Calculated properties

With r2SCAN+rVV10, we obtain for Y/P co-substituted anatase TiO2 with 1 Y and 1 P on the Ti sublattice per 16 f.u. (lowest arrangement found, stress-free, space group Pm, the ideal anatase cell's axes a ≤ b) (remark: not checked against measurements; includes local shifts around the defects) a mean Ti polar displacement along the a axis of 0.000 angstrom, a polar displacement parallel to b averaged over titanium sites of 0.004 angstrom and an average polar shift of Ti in the c direction of 0.002 angstrom.
Calculations on perovskite-phase BaTiO3 with Zn occupying 1 of the Ti sites and La occupying 2 of the Ba sites in 8 formula units (lowest arrangement found, stress-free, space group Cm, pseudocubic axes a ≤ b ≤ c) with DFT (LDA) (remark: not checked against measurements; includes local shifts around the defects) yield a mean Ti polar displacement along the a axis of 0.008 angstrom, a polar displacement parallel to b averaged over titanium sites of 0.077 angstrom and an average polar shift of Ti in the c direction of 0.077 angstrom.
Calculations on (In, Ta) co-doped BaTiO3 perovskite (1 In and 1 Ta on Ti sites per 8 f.u.) (lowest arrangement found, stress-free, space group Cm, pseudocubic axes a ≤ b ≤ c) with DFT-PBEsol (remark: not checked against measurements; includes local shifts around the defects) yield a mean Ti polar displacement along the a axis of 0.075 angstrom, a polar displacement parallel to b averaged over titanium sites of 0.075 angstrom and an average polar shift of Ti in the c direction of 0.158 angstrom.